Simulation summary

- zinc-blende BN(110) surface, 5.1 Å thick film: PBEsol (remark: doubtful: it includes the strain energy of another functional's geometry) surface energy 3.02 J/m2
- PtPdGeSi (space group Pmn21), (100) surface, 5.4 Å film: PBEsol (remark: doubtful: it includes the strain energy of another functional's geometry) surface energy 1.50 J/m2
- AgAl2Ni(010) surface (space group C2/m, monoclinic), 4.3 Å thick film: PET-OMat-S (machine-learned potential) surface energy 1.27 J/m2
- Al4Pt(110) surface (space group I4/m, tetragonal), 4.4 Å thick film: PBEsol surface energy 1.32 J/m2
- ecandrewsite (O3TiZn), (0001) facet, 4.6 Å thick film: r2SCAN surface energy 0.77 J/m2
- MoTa2W2(010) surface (space group Cm, monoclinic), 6.7 Å thick film: r2SCAN surface energy 3.20 J/m2
- Pb2SSe(110) surface (space group P4/mmm, tetragonal), 9.2 Å thick film: LDA (remark: doubtful: it includes the strain energy of another functional's geometry) surface energy 0.37 J/m2
- beta-N4Si3(0001) surface (space group P63/m, hexagonal), 5.8 Å thick film: PBE (remark: doubtful: it includes the strain energy of another functional's geometry) surface energy 2.59 J/m2; vs experiment: N4Si3 (phase not stated): mean surface energy 1.8 J/m² (powder, clean, not oxidised)
- B6Sr(110) surface (space group Pm-3m, cubic), 5.9 Å thick film: SevenNet-0+D3(BJ) (machine-learned potential) surface energy 2.60 J/m2
- ZrTaCN (space group R3m), (11-20) surface, 8.0 Å film: PBE surface energy 2.81 J/m2
- L12 ZrIr3 (space group Pm-3m), (111) surface, 9.2 Å film: PET-OMat-S (machine-learned potential) surface energy 2.12 J/m2
- AlAuGa(110) surface (space group F-43m, cubic), 8.6 Å thick film: PET-OMat-S (machine-learned potential) surface energy 0.85 J/m2
- C2GeSi2Sn(100) surface (space group I-4m2, tetragonal), 5.3 Å thick film: PET-OMAD-S (machine-learned potential) surface energy 1.49 J/m2
- TiAl (space group P-6m2), (11-20) surface, 4.3 Å film: MEAM (force field) surface energy 1.75 J/m2
- CuPt-ordered As2GaIn(11-20) surface, 10.4 Å thick film: PET-OMAD-S (machine-learned potential) surface energy 0.53 J/m2
- CsCl-type FeRh(110) surface, 4.3 Å thick film: MACE-MPA-0 (machine-learned potential) surface energy 1.77 J/m2
- Al3CuNi(11-20) surface (space group P3m1, trigonal), 8.1 Å thick film: LDA (remark: doubtful: it includes the strain energy of another functional's geometry) surface energy 1.64 J/m2
- marcasite FeTe2(110) surface (space group Pnnm, orthorhombic), 11.9 Å thick film: PBEsol (remark: doubtful) surface energy 1.08 J/m2
- N4NbTi3(11-20) surface (space group R-3m, rhombohedral), 7.4 Å thick film: PET-OMat-S (machine-learned potential) surface energy 2.40 J/m2
- chalcopyrite CuGaSe2 (space group I-42d), (110) surface, 4.0 Å film: LDA (remark: doubtful: it includes the strain energy of another functional's geometry) surface energy 0.51 J/m2
- Rb2SiF6 (space group Fm-3m), (110) surface, 9.1 Å film: SevenNet-l3i5 (machine-learned potential) surface energy 0.18 J/m2
- GeIrPtSi(100) surface (space group Pmn21, orthorhombic), 3.6 Å thick film: r2SCAN surface energy 1.23 J/m2
- B2NP(11-20) surface (space group R3m, rhombohedral), 7.2 Å thick film: PBE (remark: doubtful: it includes the strain energy of another functional's geometry) surface energy 0.46 J/m2
- MnP-type PdSi (space group Pnma), (010) surface, 3.4 Å film: PBE (remark: doubtful: it includes the strain energy of another functional's geometry) surface energy 1.35 J/m2